{"compound": "H-covered Ge(111) with one adatom bound to each topmost Ge", "system": "etch step (*Ge)3GeF + H2O(g) → (*Ge)2GeF(OH) + *GeH (H2O breaking the Ge-Ge back bond), supercell cross-section 1.25 nm²", "method": "RPBE//r2SCAN+rVV10", "remark": "r2SCAN+rVV10 missed its lab check on barriers", "barrier height ΔE‡ above the adsorbed pre-reaction complex [eV]": 2.23, "ETS (relative to separated reactants) [eV]": 2.18, "reverse activation energy [eV]": 1.09}